transition-state theory on rev-vdW-DF2//r2SCAN+rVV10 (no better than guessing on published processes) gives the initial uptake of tetrakis(dimethylamido)hafnium after the inhibitor 1,3-dimethylimidazol-2-ylidene (100 Pa; a layer with a one-molecule gap in each cell wherever it stays) on clean W(110) compared with amorphous HfO2 with an OH density of 6.7 nm⁻² (under 10 Pa of precursor) (remark: this method missed its lab check on sticking probabilities; first steps on ideal surfaces, not a film's selectivity; one patch of a glass that a learned potential made; this approach missed its lab check on selectivity; uptake on W(110) is rough) a log10 of the uptake rate on W(110) over that on HfO2 (150 °C) of -8.0, a log10 of the uptake rate on W(110) over that on HfO2 (250 °C) of -8.5 and a log10 of the uptake rate on W(110) over that on HfO2 (350 °C) of -8.7.